Computed values

| compound | symmetry | system | functional | remark | result |
|---|---|---|---|---|---|
| surface step AlH3(N(CH3)3)* → AlH2(N(CH3)3)* + H* on the Co(0001) surface | - | - | r2SCAN+rVV10//rev-vdW-DF2 | this method puts whole depositions too far uphill | ΔE_rxn (species adsorbed separately) -0.16 eV |
| monoclinic ZrO2 | P21/c | Te on O's site, in its lowest form at each charge | r2SCAN | not checked against measurements | ΔV_rel (q = -1, E_F = E_V) 14.5 Å3; relaxation volume of the defect with charge -1, electron chemical potential at the CBM 14.4 Å3 |
| O interstitial defect near the interface between SiO2 and the underlying Si3N4 | - | 1.9 Å into the amorphous SiO2 from interface 1, bonded to 2 Si at charge +2, bonded to 2 Si at charge -2 | HSE06 | one site in one model; the defect moves or rebonds away from this site | spin-only total magnetic moment of the supercell, charge state +1 1 μB; O–Si bond length, the shortest bond of the O atom, in charge state +1 1.609 Å; Q(O) from IAO analysis, charge state +1 -0.92 e; largest atomic Hirshfeld spin population, on N, charge state +1 0.49 μB |
| the product complex of the gas-phase protolysis Rh(cod)Cp + HI → Rh(cod)I + CpH | - | singlet; cod: 1,5-cyclooctadiene | ωB97X-D3(BJ) | - | r(H–C) for the bond made in the reaction 1.09 Å; MBO(H–C) for the bond formed during the reaction 0.95 |
| amorphous TiO2 with 4.1 OH per nm² | - | reaction O-H* + Ru(EtCp)2 → O-Ru(EtCp)* + EtCpH (Ru(EtCp)2 = bis(ethylcyclopentadienyl)ruthenium) at a full inhibitor layer of ethanol (bound by EtOH + OH* → C2H5O* + H2O; 4.1 per nm²), less one molecule per cell,, 1.46 nm² cell | rev-vdW-DF2//r2SCAN+rVV10 | not checked against measurements; one patch of a glass that a learned potential made; the separated products may be too high | ΔE_rxn (separated reactants → separated products) 2.16 eV |
| argon–yttrium neutral-atom pair in isolation | - | lowest electronic state found, spin-unrestricted | scalar-relativistic LDA | unlike r2SCAN's | N_α − N_β at R = 1 Å 1 |
| Si(110), with one H on each top Si atom, after replacing 7.2 H per nm² by F | - | removal of one surface atom as SiF2(g), 1.25 nm² cell | RPBE//r2SCAN+rVV10 | not checked against measurements; an upper bound | energy cost of removal at the easiest site found, with any ligands abstracted from the surface 2.43 eV |
| gaseous MgH(vinyl) | - | name: hydrido(vinyl)magnesium | ωB97M-V//ωB97X-D3(BJ) | not checked against measurements | ionisation energy (vertical) 9.27 eV; IP_ad 8.55 eV; electron affinity E(optimized neutral) − E(optimized anion) 0.07 eV; anion vertical detachment energy 0.56 eV |
| TiN(111), with a full layer of O in the places of the next N, and H on one O in three, carrying the product of O-H* + MoO2Cl2 → O-MoO2Cl* + HCl | - | reaction MoO2Cl* + H2 → MoHO2* + HCl, 0.93 nm² cell | r2SCAN+rVV10 | - | newly formed Mo-H bond length in the product 1.71 Å |
| the aqueous cleavage of the Si-N bond of Si(NHSiH3)2(OH)-NHSiH3 (a cluster model of silicon nitride) by water (helped by H2PO4⁻) | - | 3 further explicit waters, etchant at 1 mol/L, associative path | B3LYP-D4/C-PCM | this method missed its lab check; ωB97M-V's Si-N barriers are far below those from measured etch rates | ΔG(lower → upper point) at T = 25 °C using the barrier-determining pair from ωB97M-V 70.7 kJ/mol |
| the gas-phase ion-pair formation e⁻ + Te(NHMe)2 → Te(NHMe)⁻ + NHMe⁺ (rearranged) + e⁻ | - | - | ωB97M-V//ωB97X-D3(BJ) | not checked against measurements | reaction threshold energy from thermochemistry at 0 K 6.40 eV |
| additional sodium atom in the amorphous GeO2 matrix | - | charge +1, mean over cells | PBEsol on r2SCAN geometries | not checked against measurements; a learned potential made the glass | energy barrier to migrate 10 Å from the most stable site 0.43 eV |
| amorphous MoO3 with 4.1 × 10¹⁴ OH/cm² (model of Mo native oxide) | - | reaction SiMe2(NMe2)2 → SiMe2(NMe2)* + NMe2* (SiMe2(NMe2)2 = bis(dimethylamino)dimethylsilane), 1.46 nm² cell | HSE06-D3(BJ)//r2SCAN+rVV10 | r2SCAN+rVV10 missed its lab check on barriers; a structure isn't fully relaxed; one patch of a glass that a learned potential made | transition-state level, with the zero of energy at the separated reactants 0.31 eV |
| monoclinic HfO2 | P21/c, monoclinic | complex of O-site F and O-site N (F_O–N_O), charge +1, spin 1/2, on the O site with 3 Hf at a mean 2.08 Å and the O site with 3 Hf at a mean 2.08 Å, about C1 symmetry, nucleus: O with 3 Hf at 2.04 to 2.14 Å, 2.87 Å from the atom with the most spin | HSE06 | this charge is never the stable one | smallest-magnitude principal value of the ¹⁷O hyperfine tensor -2.61 MHz; intermediate-magnitude principal value of the ¹⁷O hyperfine tensor -2.89 MHz; largest-magnitude principal value of the ¹⁷O hyperfine tensor -16.7 MHz; core contribution to the ¹⁷O Fermi contact term 3.72 MHz |
| rhombohedral AlLaO3 | R-3c, rhombohedral | complex of a vacant O site and a vacant O site (Va_O–Va_O), in its lowest form at each charge | HSE06 | rough, as the host's stress is far from linear; it may have changed its form; not checked against measurements | ΔE_form (-2% biaxial strain, (001) plane, q = 0) -93 meV |
| alpha-quartz SiO2 | P3221 | Ga on Si's site next to N on O's site, charge +1, spin 1/2, about C1 symmetry, nucleus: Ga with 3 O at 1.74 to 2.06 Å and 1 N at 1.95 Å, part of the defect, 1.95 Å from the atom with the most spin | PBEsol on HSE06 geometries | - | nuclear quadrupole coupling constant (NQCC) of gallium-69 -55.6 MHz; Voronoi spin population of the atom -0.003 electrons |